DFT results

(101) face of α-cristobalite (SiO₂) bearing 4.9 single silanols (≡Si–OH) per square nanometre, reaction O-Si(SiCl3)(OH)2* + H2O → O-Si(OH)3* + SiHCl3 (co-reactant's ligand exchange; following O-H* + Si2Cl6 → O-Si(SiCl3)Cl2* + HCl and then O-Si(SiCl3)Cl2* + H2O → O-Si(SiCl3)Cl(OH)* + HCl and then O-Si(SiCl3)Cl(OH)* + H2O → O-Si(SiCl3)(OH)2* + HCl; the grafted Si is bonded to one O of the surface; SiCl3 = trichlorosilyl), lateral cell size 1.63 nm² by transition-state theory on HSE06-D3(BJ)//r2SCAN+rVV10 (remark: r2SCAN+rVV10 missed its lab check on barriers; a higher saddle may lie on the way) -> log10 of the number of barrier crossings per second per free site from the gas at 1 Torr and 100 °C -4.6, log10 of the number of barrier crossings per second per free site from the gas at 1 Torr and 200 °C -3.4, log10 of the number of barrier crossings per second per free site from the gas at 1 Torr and 300 °C -2.6, log10 of the number of barrier crossings per second per free site from the gas at 1 Torr and 400 °C -2.1, log10(kf/s⁻¹) at 100 °C starting from the adsorbed pre-reaction complex -3.7, log10(kf/s⁻¹) at 200 °C starting from the adsorbed pre-reaction complex -0.6
H-passivated Ge(111), one H per top Ge, reaction Ge-H* + ZnEt2 → Ge-ZnEt* + C2H6 (ligand exchange on a hydrogen-ended surface), lateral cell area of 1.25 nm² by transition-state theory on ωB97M-V//r2SCAN+rVV10 (remark: not checked against measurements) -> log10 of the number of barrier crossings per second per free site from the gas at 1 Torr, 100 °C -12.3, log10 of the number of barrier crossings per second per free site from the gas at 1 Torr, 200 °C -9.5, log10 of the number of barrier crossings per second per free site from the gas at 1 Torr, 300 °C -7.6, log10 of the number of barrier crossings per second per free site from the gas at 1 Torr, 400 °C -6.2, lg(k/s⁻¹), adsorbed state → TS, at 100 °C -5.9, lg(k/s⁻¹), adsorbed state → TS, at 200 °C -2.0